First-principles data

We ran CCSD(T)//ωB97X-D3(BJ) on bond scission in a free Rh(CO)(NO) molecule to form Rh(CO) and NO (remark: not checked against measurements; some of this molecule's thresholds have a large triples correction) and found that its bond dissociation energy at 0 K is 2.51 eV. We ran CCSD(T)//ωB97X-D3(BJ) on the gas-phase conversion of Al(CH3)2Cl to Al(SiHCl2)(CH3)Cl via silylation by SiH2Cl2 with release of CH4 (remark: not checked against measurements) and found that its ΔH‡(298 K) relative to separated reactants on the singlet surface is 150.0 kJ/mol. We ran ωB97X-D3(BJ) on the reactant complex of the gas-phase ligand exchange TiCpCl3 + AlH3 → TiHCpCl2 + AlH2Cl (singlet) and found that its ΔS(298 K, 1 bar) relative to separated reactants is -150.4 J/(mol K) and its net charge of the first reactant fragment from Hirshfeld population analysis is 0.27 e. When the gas-phase reaction ZnH(SiH3) → Zn + SiH4 is calculated with PBE0-D3(BJ), the absolute wavenumber of the transition state's imaginary normal mode is 931 1/cm, the d(Zn-H) of the breaking bond in the transition state is 1.728 Å, the d(Zn-Si) of the breaking bond in the transition state is 2.407 Å and the forming Si-H bond length in the transition state is 2.111 Å. We ran r2SCAN on HSE06 geometries on the Mg vacancy (V_Mg) in MgO (charge -1, spin 1/2, about C4v symmetry, nucleus: O with 5 Mg at 1.99 to 2.06 Å, 3.06 Å from the atom with the most spin, mean of 4 alike) (remark: HSE06, which gave the structure, may spread the hole too far; in a test radical the isotropic part was over 25% off the all-electron value) and found that its a_iso(¹⁷O) is -5.34 MHz and its axial component of the ¹⁷O hyperfine tensor, (A∥ − A_iso)/2 is -7.87 MHz. When a Sb-on-Al substitution (Sb_Al) in AlAs is calculated with DD-RSH-CAM, the zero-phonon line energy E_ZPL for capture of an electron by the defect with charge +2 is 1.17 eV, the E_rel (e⁻ capture at q = +2) is 0.26 eV, the average phonon energy ⟨ħω⟩ for electron trapping at a defect of charge +2 is 31 meV, the lower limit on the Huang–Rhys factor for electron capture by a center of charge +2 is 8.4, the classical electron capture barrier for charge state +2 is 0.78 eV and the Eem (radiative e⁻ capture, initial charge +2) is 0.91 eV. We ran RPBE + transition-state theory with a kT/h prefactor on missing O atom near the interface of amorphous SiO2 with amorphous InGaZnO4 (5.9 Å into the amorphous SiO2 from interface 2, total charge 0, reaction: Si-Si + H2O → Si-OH + H-Si) (remark: one path at one site in one model; not checked against measurements) and found that its log10 of the ZPE-corrected forward rate constant in s⁻¹ at 125 °C is -10.6, its log10 of the ZPE-corrected forward rate constant in s⁻¹ at 400 °C is -0.7, its log10 kr (s⁻¹, ZPE-corrected, T = 125 °C) is -4.4 and its log10 kr (s⁻¹, ZPE-corrected, T = 400 °C) is 2.9. When Mo on Hf's site in HfSiO4 in I41/amd is calculated with DD-RSH-CAM, the zero-phonon transition energy for hole capture by the q = -1 defect is 5.04 eV, the lattice relaxation energy for hole capture by the -1 charge state is 1.39 eV, the ⟨ħω⟩ (h⁺ capture, initial q = -1) is 73 meV, the lower bound on the Huang–Rhys factor S for hole capture in charge state -1 is 19.1, the classical barrier height Eb for nonradiative h⁺ capture at q = -1 is 2.41 eV and the emission peak energy for radiative hole capture in charge state -1 is 3.65 eV.